Computed values

| Formula | Space group | System | Theory | Remark | Result |
|---|---|---|---|---|---|
| solid Os(tfac)2(CO)2 | - | molecular crystal (hypothetical), prototype: Ru analogue, space group: P-1, f.u. per primitive cell: 2, disorder: approximated by an ordered model | rev-vdW-DF2 | this method missed its lab check on differences between like compounds; probably too high, as the crystal has no thermal expansion or disorder | S_gas − S_solid at 298 K and 1 bar 238 J/(mol K) |
| α-Al2O3 | R-3c, rhombohedral | yttrium-on-aluminum substitution complexed with an oxygen vacancy, charge +1, spin 1/2, about C1 symmetry, nucleus: Al with 5 O at 1.82 to 1.95 Å, with the most spin | r2SCAN on HSE06 geometries | the isotropic part lacks core polarization | ²⁷Al Fermi contact coupling A_iso 184 MHz; b(²⁷Al) = (A∥ − A_iso)/2 16.2 MHz |
| reaction CO* → C* + O* on Si-terminated TaSi2(10-12) precovered with 5.9 O per nm² | - | supercell area of 1.53 nm² | r2SCAN+rVV10//rev-vdW-DF2 | the same calculation in rev-vdW-DF2 missed its lab check on clean surfaces' barriers; the barrier may be too high, as the path starts above the reactants' lowest state; the surface itself rearranges; any barrier to entering the layer is left out | transition-state energy relative to the gas-phase reactant -0.23 eV |
| WSi2 | I4/mmm, tetragonal | iron diffusing by the vacancy mechanism, substitutional on the W site, paired with V_W | r²SCAN | - | iron Bader net charge in the minimum-energy state 0.12 e; m_Fe, lowest-energy state 1.86 Bohr magnetons; relaxation volume Ω_rel of the lowest-energy state -6.0 Å^3; shortest Fe–Si interatomic distance in the most stable configuration 2.54 Å; shortest Fe–W interatomic distance in the most stable configuration 3.19 Å |
| C on Hf's site near the interface of monoclinic HfO2(001) on amorphous SiO2 | - | interface 2, 0.4 Å deep in monoclinic HfO2, 7 bonds to O | r²SCAN | one site in one model; a metastable level in HSE06; includes a wider rearrangement of the stack; its depth differs with its charge; the same calculation in HSE06 missed its lab check | thermodynamic transition level ε(-1/-2) referenced to the valence band maximum of monoclinic HfO2 2.69 eV |
| Ta | Im-3m | Pd migration by the interstitial mechanism | PBEsol on r2SCAN geometries | the same calculation in r2SCAN missed its lab check | E_saddle,max − E_sub 4.51 eV |
| one boron atom introduced into the amorphous Ru50Ta50 structure | - | in one cell, at the most stable site, with nearby atoms Ru 2.08, Ru 2.14, Ru 2.18, Ta 2.31, Ru 2.50, Ta 2.59, Ta 2.61, Ta 2.67 Å away, without zero-point energy | RPBE on rescaled r2SCAN geometries | not checked against measurements; a learned potential made the glass | E_sol per atom at the most stable site, α-rhombohedral B reference -1.24 eV |
| amorphous In-Ga-Zn oxide (In:Ga:Zn = 1:4:1) | - | O atom (bonded to 1 In, 2 Ga and 1 Zn; to 1 In, 1 Ga and 1 Zn without the defect; 2.48 Å from the defect) at an O vacancy holding one H (charge -1; as H on metal; the missing O was bonded to 1 In, 1 Ga and 1 Zn; nearest metals Ga at 1.5 Å, In at 1.8 Å, Zn at 2.3 Å, In at 3.4 Å and Ga at 3.6 Å) | LAK on r2SCAN geometries | such values missed their lab check; a learned potential made the glass; metals trap two of the electrons, and in HSE06 such forms are almost never as stable as charge +1 | C_Q(¹⁷O) -3.24 MHz |
| gas-phase reaction of Mo(CH2CHCHCH2)2 with H2 giving the oxidative-addition product MoH2(CH2CHCHCH2)2 | - | - | ωB97M-V//ωB97X-D3(BJ) | this method missed its lab check on transition metals' reaction enthalpies | ΔH of reaction at 298 K -106.1 kJ/mol; ΔG_rxn (100 °C, 1 bar) -51.9 kJ/mol; ΔG_rxn (200 °C, 1 bar) -37.1 kJ/mol; ΔG_rxn (300 °C, 1 bar) -22.2 kJ/mol; ΔG_rxn (400 °C, 1 bar) -7.3 kJ/mol |
| HfO2 | Pca21, orthorhombic | polar orthorhombic phase (b < c < a), tension in the [010] direction, other stresses zero | r²SCAN | - | Young's modulus E in the linear elastic regime 345 GPa |
| one F atom replacing one O atom in amorphous Ga-Zn oxide (Ga:Zn atomic ratio 1:1) | - | O site, d(O–Ga) = 1.85, 1.89 Å and d(O–Zn) = 2.12, 2.25 Å in the pristine structure | DD-PBE0 | a learned potential made the glass; not checked against measurements; one site in one model | Fermi level, counted upwards from the conduction band minimum, at which the ion takes two electrons and parts into a neutral O vacancy and a distant ion (charge +1) -0.27 eV |
| alpha-cristobalite SiO2 (101) surface carrying 4.9 × 10¹⁴ single silanols/cm² | - | band of the Si-O stretch of O bonded to Mo and Si (one mode per cell) at the reacting site after the step O-MoOCl3* + H2O → O-MoOCl2(OH)* + HCl (earlier: MoOCl4 binds at O-H and loses Cl as HCl), 1.6 nm² surface cell | r2SCAN+rVV10 | such values missed their lab check in r2SCAN+rVV10; the product may have lower forms | ν̃_harm 997 1/cm |
| non-crystalline In2O3 | - | O atom (bonded to 4 In; 3.96 Å from the defect) at an O vacancy holding two H (charge +2; as one H on metal and a hydroxyl; the missing O was bonded to 3 In; nearest metals In at 2.2 Å, In at 2.3 Å, In at 2.4 Å, In at 3.2 Å and In at 3.2 Å) | r²SCAN | such values missed their lab check; a learned potential made the glass | C_Q(¹⁷O) -1.59 MHz; EFG tensor asymmetry 0.20 |
| Si–Si bond scission by OH⁻ in water for the silicon model cluster SiF3–SiH2F | - | 3 additional explicit H₂O, etchant at 1 mol L⁻¹, alternative pathway (associative) rather than the lowest found | r2SCAN-D4/SMD//B3LYP-D4 | this method missed its lab check; rough, as a constrained structure stands in for a saddle | Gibbs free energy of activation ΔG‡ at 25 °C for the greatest climb from the reactants or any previously reached minimum 84.3 kJ/mol |
| clean Ir(111) surface | - | band of the C-H stretch of CH bonded to two C and Ru (5 modes per cell) at the reacting site after the step RuCp2 → Ru(C5H5)* + C5H5*, 1.0 nm² surface cell | PBEsol | the product may have lower forms | bond length averaged over the stretching bonds 1.091 Å |
| the reaction Ni(acac)2* → Ni(acac)* + acac* on Al/Ni-terminated NiAl(110) precovered with 11.0 H per nm² | - | 1.64 nm² cell, acac: acetylacetonate | r2SCAN+rVV10//rev-vdW-DF2 | the same calculation in rev-vdW-DF2 missed its lab check on clean surfaces' barriers; the saddle has no imaginary mode on a rigid slab; DFT didn't follow the whole path; the saddle is mainly another motion than the bond's breaking; the clean surface's value is doubtful; it binds differently on the clean surface | transition-state energy relative to that on the clean surface, both referenced to the gas phase 0.72 eV |
| pristine Cu2O(111) | - | etch step CF4(g) → CF3 (near the surface, with no covalent bond to it) + F (on 1 Cu), with the surface's Cu-Cu and Cu-Cu formed (CF4 breaking its C-F bond), cell area 1.24 nm² | rev-vdW-DF2//r2SCAN+rVV10 | not checked against measurements; the surface is metastable, as it has a lower form | activation barrier relative to the adsorbed reactants 1.52 eV; saddle-point energy relative to the separated-reactant asymptote 1.37 eV; reverse barrier height -0.09 eV; ΔE‡_overall (maximum of Ej − Ei with state j after state i) 1.61 eV |
| 4H-SiC | - | cadmium-on-silicon substitution, 4H polytype, charge -1, spin 1/2, on the hexagonal site of Si, about C1 symmetry, nucleus: Si with 4 C at 1.85 to 1.89 Å, 1.85 Å from the atom with the most spin | PBEsol on HSE06 geometries | - | site spin magnetisation (Voronoi-cell integration) 0.014 electrons |
| reaction 1/2 [Cu(iPr-amd)]2(g) → Cu(s) + CH3CH(CH3)NC(CH3)NC(CH3)CH3(g) + 1/2 H2(g) | - | iPr-amd: N,N'-diisopropylacetamidinate | ωB97M-V with measured sublimation enthalpies | this method missed its lab check | enthalpy of reaction at 298 K 0.49 eV |
| a-In-Zn-O (cation ratio In:Zn = 1:5) | - | O atom (bonded to 1 In and 3 Zn at 1.93 to 2.15 Å), sample 3, generated by quenching, no defect introduced | r²SCAN | such values missed their lab check; a learned potential made the glass | C_Q(¹⁷O) 1.52 MHz; EFG tensor asymmetry 0.41 |
| step Mo(CH2CHCHCH2)3* + O* → Mo(CH2CHCHCH2)2(CH2CHCCH2)* + OH* on Mo(110) with a preadsorbed O coverage of 9.1 nm⁻² | - | supercell area of 1.75 nm² | RPBE//rev-vdW-DF2 | the clean surface's cell may differ in width | transition-state energy relative to that on the clean surface, both referenced to the gas phase 3.41 eV |
| Ir(EtCp)(CO)2 + CH3 → Ir(cyclo[C(CHCH3)CHCHCHCH])(CO)2 + CH4 in the gas phase | - | - | ωB97X-D3(BJ) | - | activation entropy at 298 K and 1 bar relative to the separated reactants on the doublet surface -141.5 J/(mol K); ΔZPVE from the separated reactants to the doublet TS -2.8 kJ/mol |
| third intermediate in the aqueous cleavage of the Si-Ge bond of Si(GeH3)(OH)2-GeH3 (a cluster model of SiGe) by HF with HCl | - | 3 further explicit waters, etchant at 1 mol/L, its parts already together, associative path; at this point: with the bond broken and a new group on the center | ωB97M-V/SMD//B3LYP-D4 | - | IAO partial charge of the central Si 1.60 e; intrinsic atomic orbital (IAO) charge of the departing germanium -0.31 e; Wiberg index of the Si–F bond just formed 0.62 |
| OH⁻ attack on the Si-C bond of Si(OH)-CH2 at one corner of cage Si4(CH2)6, the remaining corners capped with H, in water (cluster model of SiC) | - | with 3 extra explicit water molecules and 1 M etchant, via an associative route | ωB97M-V/SMD//B3LYP-D4 | this method missed its lab check | contribution of the gas-phase electronic energy to Δ‡G at T = 25 °C -24.7 kJ/mol; continuum solvation contribution to the Gibbs energy of activation at 25 °C 85.9 kJ/mol; vibrational zero-point term in the activation Gibbs energy at T = 25 °C 9.3 kJ/mol; thermal correction to ΔH‡ at 25 °C (ZPE not included) -0.3 kJ/mol; entropic component of the activation free energy (−TΔS, 25 °C) 55.3 kJ/mol |